PET-MAD-S 1.6 (machine-learned potential) gives K2LaBiSe4 in P2/m an elastic Debye temperature of 209.9 K.
PBEsol gives lanthanum(III) telluride in R-3c an elastic Debye temperature of 113.5 K. Experiment gives La2Te3 (Th3P4 type, I-43d) a Debye temperature of 190 K (calorimetric, from lattice specific heat at 70 K).
PBEsol predicts that WRh2 in Cmcm has an elastic Debye temperature of 444.6 K.
PBEsol predicts that RbScSe2 in P-3m1 has an elastic Debye temperature of 261.3 K.
PBEsol predicts that ZrRhAg2 in I4/mmm has an elastic Debye temperature of 313.9 K.
PET-MAD-S 1.6 (machine-learned potential) predicts that Al3PAs2 in Imm2 has an elastic Debye temperature of 423.3 K.
HSE12s gives Mg2PtPd in P4/mmm an elastic Debye temperature of 327.1 K.
PBEsol gives Sc2SbS in R3m an elastic Debye temperature of 359.9 K.
PBEsol predicts that BaAuAs in P-6m2 has an elastic Debye temperature of 216.0 K.
PBEsol gives BaReN3 in Cmcm an elastic Debye temperature of 297.2 K.
PBEsol predicts that Ca2LaLu in P4mm has an elastic Debye temperature of 178.2 K.
LDA+U predicts that SrLi2O2 in I4_1/amd has an elastic Debye temperature of 499.3 K.